Calculated properties

Crystal; Symmetry; Case; Functional; Remark; Result; experimental value
CdHgSSe(11-20) slab; R3m; 8.6 Å thick; Stillinger-Weber (force field); -; surface energy 0.70 J/m2; -
Si2GeSn; R3m; neutral Si self-interstitial (Si_{i}), supercell size: 52 atoms, reference: pure elements; DFT (PBE); doubtful; formation energy 2.68 eV; -
RuNiSi4(101) slab; P4/mmm; 12.7 Å thick; MACE-MPA-0 (machine-learned potential); -; surface energy 1.05 J/m2; -
GaSb(110) slab; P4/mmm; 11.6 Å thick; PET-MAD-S 1.6 (machine-learned potential); -; surface energy 0.42 J/m2; -
L12 TiZn3(111) slab; -; 8.9 Å thick; DFT (PBEsol); -; density of states within about 0.2 eV of the Fermi level 0.848 states/eV per atom; -
RuRhAl2; P4/mmm; -; DFT (PBE); without LO-TO splitting; highest zone-center phonon 382 cm-1; -
TaNbC2; P-6m2; -; PET-OMAD-S (machine-learned potential); -; "shear modulus (Hill average) 77.90 GPa; Young's modulus (Hill average) 210.9 GPa; elastic constant C11 316.8 GPa; elastic constant C12 273.3 GPa; elastic constant C13 86.57 GPa; elastic constant C33 650.8 GPa"; -
HfTaNbC3; I4mm; neutral interstitial O (O_{i}), 30-atom simulation cell; r2SCAN meta-GGA; -; largest shift of a host atom 0.361 Å; -
Li2TaNbO6; Amm2; Bi substitutional on Ta (BiTa), 1 out of 4; HSE06@PBE; -; computed gap between filled and empty levels 2.941 eV; -
CsCl-type ScAl; -; -; DFT (PBEsol); -; volume 18.7 Å³/atom; -
Cu2GaAlO4; C2/m; neutral interstitial H (H_{i}), (10-10)-oriented, in-plane biaxial strain of +2.4%, supercell size 32 atoms; r2SCAN+rVV10; doubtful: the moment doesn't fit the electron count, so bands are partly filled on this k-mesh; "net spin moment of the cell 0.875 μB; largest spin moment on one atom 0.195 μB"; -
Pt5S3Se7; P3m1; Bi substitutional on Se (BiSe) (site 6 of 7), 1 out of 21; rev-vdW-DF2; -; "lattice constant a 3.735 Å; mean distance from the doped site to its 3 nearest neighbours 2.730 Å; change in volume per atom 0.715 %"; -
B1 ScS; -; -; r2SCAN meta-GGA; -; lattice constant a 5.218 Å; a = 5.199 Å (NaCl type, 298 K)
MgLa6In; Cm; -; PET-OMAD-S (machine-learned potential); -; volume 30.9 Å³/atom; -
TaWTe4; Cm; two-dimensional (2D) nanosheet, thickness 1 layer; DFT (PBEsol); -; density of states within about 0.2 eV of the Fermi level 0.652 states/eV per atom; -
B82-Zr2Al; P63/mmc; (11-20) surface, 9.7 Å film; DFT (PBE); -; work function 3.66 eV; -
Mo4SSeTe6; Pm; -; DFT-LDA; -; formation energy -0.36 eV/atom; -
HfZrN2(110) slab; P4/mmm; 6.8 Å thick; PET-MAD-S 1.6 (machine-learned potential); -; surface energy 1.44 J/m2; -
B2NP(11-20) slab; R3m; 5.8 Å thick; HSE06 hybrid DFT; -; electron affinity 3.85 eV; -
LuInGaAlO6; Cm; -; DFT (PBE); -; "density 6.752 g/cm³; mean distance to the nearest neighbour 1.941 Å; lattice constant a 12.08 Å; lattice constant b 3.262 Å; lattice constant c 6.061 Å; β of the conventional cell 96.72 °"; -
antifluorite Mg2Si(110) slab; -; 4.5 Å thick; DFT (PBEsol); doubtful: it includes the strain energy of another functional's geometry; surface energy 0.81 J/m2; -
Ga2CS(11-20) slab; R3m; 7.0 Å thick; DFT (PBEsol); -; computed band gap 1.10 eV; -
InGa4P3As2(010) slab; Cm; 5.9 Å thick; DFT (PBEsol); -; "mean distance to the nearest neighbour 2.384 Å; distance between the film's outermost nuclei 4.748 Å; shortest distance between two atoms 2.322 Å"; -
rock-salt ZnO; Fm-3m; -; HSE06@PBE; -; computed band gap 2.76 eV; ZnO (P63mc): band gap = 3.37 eV (300 K)